crystal  case  method  remark  result
bare (100) face of TiN  reaction [C6H5S]* + Ru(tmm)(CO)3 → [C6H5S]Ru(tmm)(CO)2* + CO (Ru(tmm)(CO)3 = tricarbonyl(trimethylenemethane)ruthenium) at a full inhibitor layer of benzenethiol (bound by PhSH → C6H5S* + ½ H2; 2.8 per nm²), cell footprint 1.78 nm², gas pressure set to 10 Pa  transition-state theory on r2SCAN+rVV10  not checked against measurements; a higher saddle may lie on the way; a spectator ligand has slipped on or left its metal; an unconfirmed saddle; its electronic state is in doubt; the separated products may be too high; with estimated vibrations  log10(net TOF / s⁻¹) at 150 °C, without competing reactions -14.1; log10(net TOF / s⁻¹) at 250 °C, without competing reactions -11.9; log10(net TOF / s⁻¹) at 350 °C, without competing reactions -10.3
amorphous TiO2 surface bearing 4.1 OH groups per nm²  reaction [C6H5N]H* + Ru(EtCp)2 → [C6H5N]Ru(EtCp)* + EtCpH (Ru(EtCp)2 = bis(ethylcyclopentadienyl)ruthenium) at a full inhibitor layer of aniline (bound by aniline + OH* → C6H6N* + H2O; 2.7 per nm²), less one molecule per cell,, cell footprint 1.46 nm², gas pressure set to 10 Pa  transition-state theory on rev-vdW-DF2//r2SCAN+rVV10  not checked against measurements; an unconfirmed saddle; one patch of a glass that a learned potential made; the separated products may be too high; with estimated vibrations  log10(net TOF / s⁻¹) at 150 °C, without competing reactions -15.4; log10(net TOF / s⁻¹) at 250 °C, without competing reactions -12.6; log10(net TOF / s⁻¹) at 350 °C, without competing reactions -10.6
amorphous SiO2 with 4.1 OH per nm²  reaction [C2H3O2]* + Hf(OiPr)4 → OiPr* + [C2H3O2]Hf(OiPr)3 (Hf(OiPr)4 = tetraisopropoxohafnium) at a full inhibitor layer of acetic acid (bound by AcOH + OH* → C2H3O2* + H2O; 3.4 per nm²), 1.45 nm² cell, gas at 10 Pa  transition-state theory on optB88-vdW//r2SCAN+rVV10  not checked against measurements; an unconfirmed saddle; one patch of a glass that a learned potential made; the slab has a lower form; with estimated vibrations  log10(net TOF / s⁻¹) at 150 °C, without competing reactions 2.4; log10(net TOF / s⁻¹) at 250 °C, without competing reactions 3.7; log10(net TOF / s⁻¹) at 350 °C, without competing reactions 2.5
amorphous HfO2 with 6.7 OH per nm²  reaction [C4H4N]* + HfCl4 → Cl* + [C4H4N]HfCl3 at a full inhibitor layer of pyrrole (bound by pyrrole + OH* → C4H4N* + H2O; 3.3 per nm²), 1.19 nm² cell, gas at 10 Pa  transition-state theory on optB88-vdW//r2SCAN+rVV10  not checked against measurements; from a constrained structure, not a true saddle; in the adsorbed product the ligand only bridges to the surface; one patch of a glass that a learned potential made; other bonds change too; the products lie above the transition state; with estimated vibrations  log10(net TOF / s⁻¹) at 150 °C, without competing reactions 3.8; log10(net TOF / s⁻¹) at 250 °C, without competing reactions 3.0; log10(net TOF / s⁻¹) at 350 °C, without competing reactions 2.4
bare W(110)  reaction Hf(NEtMe)4 → Hf(NEtMe)3* + NEtMe* (Hf(NEtMe)4 = tetrakis(ethylmethylamido)hafnium) at a full inhibitor layer of ethanol (bound by EtOH → C2H5O* + ½ H2; 6.7 per nm²), 1.48 nm² cell, gas at 10 Pa  transition-state theory on rev-vdW-DF2//r2SCAN+rVV10  not checked against measurements; from a constrained structure, not a true saddle; the final products' energy is unknown; the inhibitors move aside, over an unknown barrier; with estimated vibrations  log10(net TOF / s⁻¹) at 150 °C, without competing reactions -69.1; log10(net TOF / s⁻¹) at 250 °C, without competing reactions -57.3; log10(net TOF / s⁻¹) at 350 °C, without competing reactions -49.2
4H-SiC(0001), with one OH on each top Si atom  reaction O-H* + Ru(EtCp)2 → O-Ru(EtCp)* + EtCpH (Ru(EtCp)2 = bis(ethylcyclopentadienyl)ruthenium), 0.98 nm² cell, gas at 10 Pa  transition-state theory on r2SCAN+rVV10  this method missed its lab check on sticking probabilities; a higher saddle may lie on the way; crowded by its periodic images; on the hexagonally stacked one of this polytype's two terraces; the saddle covers only part of the step  log10(net TOF / s⁻¹) at 150 °C, without competing reactions -26.9; log10(net TOF / s⁻¹) at 250 °C, without competing reactions -22.1; log10(net TOF / s⁻¹) at 350 °C, without competing reactions -18.9; log10(net TOF / s⁻¹) at 450 °C, without competing reactions -16.6
amorphous Si3N4 film surface with NH2 and NH site densities of 4.3 and 4.3 nm⁻², respectively  reaction N-H* + Hf(NMe2)4 → N-Hf(NMe2)3* + HNMe2 (Hf(NMe2)4 = tetrakis(dimethylamido)hafnium) at a full inhibitor layer of acetylacetone (enol) (bound by Hacac + NH2* → C5H7O2* + NH3; 3.4 per nm²), less one molecule per cell,, cell footprint 1.16 nm², gas pressure set to 10 Pa  transition-state theory on ωB97M-V//r2SCAN+rVV10  not checked against measurements; its edge-sharing tetrahedra may be unusually reactive; one patch of a glass that a learned potential made; the slab has a lower form; with estimated vibrations  log10(net TOF / s⁻¹) at 150 °C, without competing reactions -19.3; log10(net TOF / s⁻¹) at 250 °C, without competing reactions -16.9; log10(net TOF / s⁻¹) at 350 °C, without competing reactions -15.3
clean Co(0001) surface  reaction Ru(tmm)(CO)3 → Ru(tmm)(CO)2* + CO* (Ru(tmm)(CO)3 = tricarbonyl(trimethylenemethane)ruthenium) at a full inhibitor layer of acetylacetone (enol) (bound by Hacac → C5H7O2* + ½ H2; 2.7 per nm²), cell footprint 1.47 nm², gas pressure set to 10 Pa  transition-state theory on optB88-vdW//r2SCAN+rVV10  not checked against measurements; from a constrained structure, not a true saddle; the inhibitors move aside, over an unknown barrier; the product can fall back, so it assumes a further step that takes 1 s; with estimated vibrations  log10(net TOF / s⁻¹) at 150 °C, without competing reactions -11.7; log10(net TOF / s⁻¹) at 250 °C, without competing reactions -12.4; log10(net TOF / s⁻¹) at 350 °C, without competing reactions -12.9
amorphous Ta2O5 surface bearing 4.7 OH groups per nm²  reaction O-H* + Hf(NMe2)4 → O-Hf(NMe2)3* + HNMe2 (Hf(NMe2)4 = tetrakis(dimethylamido)hafnium), cell footprint 1.27 nm², gas pressure set to 10 Pa  transition-state theory on ωB97M-V//r2SCAN+rVV10  r2SCAN+rVV10 missed its lab check on sticking probabilities; an upper limit; no saddle was found; one patch of a glass that a learned potential made; the slab has a lower form; with estimated vibrations  log10(net TOF / s⁻¹) at 150 °C, without competing reactions 4.1; log10(net TOF / s⁻¹) at 250 °C, without competing reactions 4.1; log10(net TOF / s⁻¹) at 350 °C, without competing reactions 4.0; log10(net TOF / s⁻¹) at 450 °C, without competing reactions 4.0
amorphous Al2O3 surface bearing 7.2 OH groups per nm²  reaction OH* + CF3COOH → O2CCF3* + H2O, cell footprint 1.11 nm², gas pressure set to 10 Pa  transition-state theory on r2SCAN+rVV10  this method missed its lab check on sticking probabilities; no saddle was found; one patch of a glass that a learned potential made; the slab has a lower form; with estimated vibrations  log10(net TOF / s⁻¹) at 150 °C, without competing reactions 2.2; log10(net TOF / s⁻¹) at 250 °C, without competing reactions 2.1; log10(net TOF / s⁻¹) at 350 °C, without competing reactions 2.0; log10(net TOF / s⁻¹) at 450 °C, without competing reactions 2.0
Cu2O(100) with a bridging OH density of 5.6 nm⁻², as a model of the native oxide on Cu  reaction [C6H6N]* + HfCl4 → Cl* + [C6H6N]HfCl3 at a full inhibitor layer of aniline (bound by aniline + OH* → C6H6N* + H2O; 4.2 per nm²), less one molecule per cell,, cell footprint 1.43 nm², gas pressure set to 10 Pa  transition-state theory on rev-vdW-DF2//r2SCAN+rVV10  not checked against measurements; a surface atom is drawn up, over an unknown barrier; from a constrained structure, not a true saddle; the products lie above the transition state; with estimated vibrations  log10(net TOF / s⁻¹) at 150 °C, without competing reactions -1.0; log10(net TOF / s⁻¹) at 250 °C, without competing reactions -0.9; log10(net TOF / s⁻¹) at 350 °C, without competing reactions -0.7
clean Cu(111) surface  reaction Ru(tmm)(CO)3 → Ru(tmm)(CO)2* + CO* (Ru(tmm)(CO)3 = tricarbonyl(trimethylenemethane)ruthenium) at a full inhibitor layer of hexafluoroacetylacetone (enol) (bound by Hhfac → C5HO2F6* + ½ H2; 2.7 per nm²), less one molecule per cell,, cell footprint 1.48 nm², gas pressure set to 10 Pa  transition-state theory on optB88-vdW//r2SCAN+rVV10  not checked against measurements; the inhibitors move aside, over an unknown barrier; the product can fall back, so it assumes a further step that takes 1 s; with estimated vibrations  log10(net TOF / s⁻¹) at 150 °C, without competing reactions -1.2; log10(net TOF / s⁻¹) at 250 °C, without competing reactions -3.5; log10(net TOF / s⁻¹) at 350 °C, without competing reactions -5.0
clean Ru(0001) surface  reaction [C5H6O2]H* + Ru(EtCp)(dmpd) → [C5H6O2]Ru(EtCp)* + Hdmpd (Ru(EtCp)(dmpd) = (2,4-dimethylpentadienyl)(ethylcyclopentadienyl)ruthenium) at a full inhibitor layer of acetylacetone (enol) (bound by Hacac → C5H7O2* + ½ H2; 2.5 per nm²), less one molecule per cell,, cell footprint 1.57 nm², gas pressure set to 10 Pa  transition-state theory on r2SCAN+rVV10  not checked against measurements; the product can fall back, so it assumes a further step that takes 1 s; with estimated vibrations  log10(net TOF / s⁻¹) at 150 °C, without competing reactions -18.7; log10(net TOF / s⁻¹) at 250 °C, without competing reactions -17.4; log10(net TOF / s⁻¹) at 350 °C, without competing reactions -14.7
clean Mo(110) surface  reaction HfCl4 → HfCl3* + Cl* at a full inhibitor layer of butylphosphonic acid (bound by BuPO3H2 → PC4H10O3* + ½ H2; 5.9 per nm²), cell footprint 1.54 nm², gas pressure set to 10 Pa  transition-state theory on r2SCAN+rVV10  not checked against measurements; a higher saddle may lie on the way; a product has no bond to the surface, and might desorb; an inhibitor lifts off the surface, over an unknown barrier; from a constrained structure, not a true saddle; includes a rearrangement of the surface; the inhibitors move aside, over an unknown barrier; the product can fall back, so it assumes a further step that takes 1 s; the top may be a constrained point on the way into the layer; with estimated vibrations  log10(net TOF / s⁻¹) at 150 °C, without competing reactions -14.1; log10(net TOF / s⁻¹) at 250 °C, without competing reactions -12.4; log10(net TOF / s⁻¹) at 350 °C, without competing reactions -12.5
native oxide of Co metal (wurtzite CoO(0001) model, 5.7 bridging OH groups per nm²)  reaction [C5H7O2]* + Ru(tmm)(CO)3 → [C5H7O2]Ru(tmm)(CO)2* + CO (Ru(tmm)(CO)3 = tricarbonyl(trimethylenemethane)ruthenium) at a full inhibitor layer of acetylacetone (enol) (bound by Hacac + OH* → C5H7O2* + H2O; 2.8 per nm²), cell footprint 1.40 nm², gas pressure set to 10 Pa  transition-state theory on HSE06-D3(BJ)//r2SCAN+rVV10  not checked against measurements; from a constrained structure, not a true saddle; other bonds change too; the final products' energy is unknown; with estimated vibrations  log10(net TOF / s⁻¹) at 150 °C, without competing reactions -52.6; log10(net TOF / s⁻¹) at 250 °C, without competing reactions -42.7; log10(net TOF / s⁻¹) at 350 °C, without competing reactions -35.9
AlN(0001) slab in which three of every four top aluminum atoms carry NH2 and the fourth carries NH3  reaction NH2* + EtOH → OEt* + NH3 (EtOH = ethanol), cell footprint 1.00 nm², gas pressure set to 10 Pa  transition-state theory on r2SCAN+rVV10  this method missed its lab check on sticking probabilities; an unconfirmed saddle; the polar slab has an unscreened field; with estimated vibrations  log10(net TOF / s⁻¹) at 150 °C, without competing reactions -30.4; log10(net TOF / s⁻¹) at 250 °C, without competing reactions -24.8; log10(net TOF / s⁻¹) at 350 °C, without competing reactions -21.0; log10(net TOF / s⁻¹) at 450 °C, without competing reactions -18.2